First-principles data

Task: estimate the r2SCAN with independent particles and G0W0's gap, where absorption reaches 1 per μm result for brookite (TiO2) (gap: G0W0, wavelength: 589, thickness: 500) (remark: 0.40 eV above the gap).
Answer: photon energy at which absorption reaches 1 per μm 4.37 eV

Q: What does isotropic Eliashberg theory in r2SCAN give for TiSn2 (Fddd)?
A: The superconducting temperature by isotropic Eliashberg theory in r2SCAN is 2.8 K.

Task: estimate the DFT-r2SCAN result for MnCoGa (I4mm).
Answer: bulk modulus 157 GPa

Q: What does HSE06, on the structure from r2SCAN+rVV10 give for Cs2LiAlCl6 (P-3m1)?
A: The electronic permittivity in HSE06 is 2.74.